DFT results

LaEuBr₄ (C2/c) / r2SCAN+rVV10 / distance between the nearest europium and bromine atoms: 3.09 Å / distance between the nearest lanthanum and bromine atoms: 3.09 Å
Ni₃Cu (R3̄m) / r2SCAN meta-GGA / distance between the nearest nickel and copper atoms: 2.41 Å / distance between nearest nickel atoms: 2.41 Å
CoRh₂Ir₈ (C2/m) / r2SCAN meta-GGA / distance between nearest iridium atoms: 2.66 Å / distance between the nearest cobalt and iridium atoms: 2.68 Å / distance between the nearest rhodium and iridium atoms: 2.69 Å
VRuPd (Cmc2₁) / r2SCAN meta-GGA / distance between the nearest vanadium and ruthenium atoms: 2.47 Å / distance between the nearest vanadium and palladium atoms: 2.64 Å
La₃Pd₁₂Ga (P4/mmm) / r2SCAN meta-GGA / distance between the nearest palladium and gallium atoms: 2.70 Å / distance between nearest palladium atoms: 2.70 Å / distance between the nearest lanthanum and palladium atoms: 2.96 Å
Sn₃VBr₈ (R3̄m) / r2SCAN+U+rVV10 / distance between the nearest vanadium and bromine atoms: 2.69 Å / distance between the nearest tin and bromine atoms: 2.96 Å
BaSc₄In₅ (P4/mmm) / r2SCAN meta-GGA / distance between the nearest scandium and indium atoms: 3.08 Å / distance between the nearest barium and indium atoms: 3.64 Å
Rb₄VSe₄ (P4₂/nmc) / r2SCAN+rVV10 / distance between the nearest vanadium and selenium atoms: 2.35 Å / distance between the nearest rubidium and selenium atoms: 3.47 Å